Computed values

crystal & case & method & remark & result \\
\hline
free-standing brookite TiO$_{2}$ nanosheet with (001) faces and 4 cation layers & clean slab, indexed to a 9.2 × 5.4 × 5.1 Å bulk cell & r²SCAN+rVV10 & not checked against measurements & mean bond length of O bound to 2 cations (at the surface) 1.85 Å; mean Bader charge of O bound to 2 cations (at the surface) -1.11 e; mean bond length of O bound to 3 cations (at the surface) 1.96 Å; mean Bader charge of O bound to 3 cations (at the surface) -1.20 e \\
vacuum-separated HfO$_{2}$ (100) slab containing 6 cation layers and constructed from the monoclinic structure (space group P21/c) & clean slab with optimized in-plane lattice vectors, areas as cleaved & r²SCAN+rVV10 & not checked against measurements & mean bond length of O bound to 2 cations (at the surface) 1.97 Å; mean Bader charge of O bound to 2 cations (at the surface) -1.22 e; mean bond length of O bound to 4 cations (at the surface) 2.23 Å; mean Bader charge of O bound to 4 cations (at the surface) -1.38 e \\
T-phase (P42/nmc) ZrO$_{2}$ (100) film with 8 layers of metal ions and vacuum on both sides & indices w.r.t. 3.6×3.6×5.2 Å cell, 1×2 in-plane repeat, clean & r²SCAN+rVV10 & not checked against measurements; it may have no barrier to the lower form; only metastable & mean bond length of O bound to 2 cations (at the face with the lower vacuum level) 2.04 Å; mean Bader charge of O bound to 2 cations (at the face with the lower vacuum level) -1.25 e; mean bond length of O bound to 3 cations (at the face with the lower vacuum level) 2.16 Å; mean Bader charge of O bound to 3 cations (at the face with the lower vacuum level) -1.32 e \\
unsupported 5-cation-layer Hf$_{0.5}$Zr$_{0.5}$O$_{2}$ (210) slab cleaved from the antipolar Pbca phase & indexing cell: 10.0 × 5.2 × 5.1 Å, cation order: alternating Hf/Zr planes, adsorbates: none & r²SCAN+rVV10 & not checked against measurements & mean bond length of O bound to 2 cations (at the face with the lower vacuum level) 2.00 Å; mean Bader charge of O bound to 2 cations (at the face with the lower vacuum level) -1.25 e; mean bond length of O bound to 3 cations (at the face with the lower vacuum level) 2.11 Å; mean Bader charge of O bound to 3 cations (at the face with the lower vacuum level) -1.32 e \\